{"compound": "Lu₄Se₃S", "space_group": "Pm3̄m, cubic", "system": "S_Se⁰ center, supercell of 32 atoms", "method": "DFT-HSE06", "D(E) averaged from about 0.4 eV below to about 0.4 eV above E_F [states/eV per atom]": 0.411}
{"compound": "AuAgSb", "space_group": "F4̄3m, cubic", "method": "DFT-HSE06", "D(E) averaged from about 0.4 eV below to about 0.4 eV above E_F [states/eV per atom]": 0.292}
{"compound": "Sr₂Au₂Sb", "space_group": "C2/m, monoclinic", "system": "V_Sb⁰ center, supercell of 30 atoms", "method": "DFT-r2SCAN", "D(E) averaged from about 0.4 eV below to about 0.4 eV above E_F [states/eV per atom]": 0.373}
{"compound": "Au₅Cu₃Sn₈", "space_group": "P3m1, trigonal", "system": "Auᵢ⁰ center, supercell of 48 atoms", "method": "DFT-PBEsol", "D(E) averaged from about 0.4 eV below to about 0.4 eV above E_F [states/eV per atom]": 0.338}
{"compound": "Zr6NO", "space_group": "R-3", "system": "neutral O vacancy, 32-atom cell", "method": "HSEsol", "D(E) averaged from about 0.4 eV below to about 0.4 eV above E_F [states/eV per atom]": 0.478}
{"compound": "Mg₂Au₂Ag", "space_group": "P4/mbm, tetragonal", "system": "Mg_Ag⁰ center, supercell of 30 atoms", "method": "DFT-PBEsol", "D(E) averaged from about 0.4 eV below to about 0.4 eV above E_F [states/eV per atom]": 0.293}
{"compound": "BaSrPd2Ga2", "space_group": "P-3m1", "system": "Sn substituting for Ga, 1 in 8", "method": "DFT-r2SCAN", "D(E) averaged from about 0.4 eV below to about 0.4 eV above E_F [states/eV per atom]": 0.698}
{"compound": "In₆GaBi", "space_group": "P4/mmm, tetragonal", "system": "Hg_In center (next to 4 Ga and 8 In), sublattice concentration 1/24", "method": "DFT (LDA)", "remark": "doubtful", "D(E) averaged from about 0.4 eV below to about 0.4 eV above E_F [states/eV per atom]": 0.427}
{"compound": "La₇Bi₃N₂", "space_group": "I4/mmm, tetragonal", "method": "HISS", "D(E) averaged from about 0.4 eV below to about 0.4 eV above E_F [states/eV per atom]": 0.603}
{"compound": "NbWS3Te", "space_group": "Pmm2", "system": "Al substituting for W (10-fold site), 1 in 4", "method": "r²SCAN+rVV10", "D(E) averaged from about 0.4 eV below to about 0.4 eV above E_F [states/eV per atom]": 0.377}
{"compound": "UNi₂Si₂", "space_group": "Fmmm, orthorhombic", "method": "DFT-PBEsol", "D(E) averaged from about 0.4 eV below to about 0.4 eV above E_F [states/eV per atom]": 1.523, "largest single-site spin moment (m_max) [Bohr magnetons]": 1.517}
{"compound": "Zr₄AgZn", "space_group": "P4/mmm, tetragonal", "method": "r²SCAN+D3(BJ)-ATM+SOC", "D(E) averaged from about 0.4 eV below to about 0.4 eV above E_F [states/eV per atom]": 0.716}
{"compound": "YZn₂Ga₂", "space_group": "Fmmm, orthorhombic", "method": "DFT-r2SCAN", "D(E) averaged from about 0.4 eV below to about 0.4 eV above E_F [states/eV per atom]": 0.242}
{"compound": "Nb2W3Si3C8", "space_group": "P3m1", "system": "In substituting for Nb (site 1 of 2), 25% In", "method": "optB86b-vdW", "D(E) averaged from about 0.4 eV below to about 0.4 eV above E_F [states/eV per atom]": 0.424}
{"compound": "ZrNb₃Al₂C₂", "space_group": "P3m1, trigonal", "system": "N_C center (next to 3 Nb and 3 Zr), sublattice concentration 1/8", "method": "DFT-HSE06", "D(E) averaged from about 0.4 eV below to about 0.4 eV above E_F [states/eV per atom]": 0.299}
{"compound": "CaIr₄Zn₈", "space_group": "I4/mmm, tetragonal", "system": "Au_Ir center, Au doping level: 6.25%", "method": "DFT-r2SCAN", "D(E) averaged from about 0.4 eV below to about 0.4 eV above E_F [states/eV per atom]": 0.342}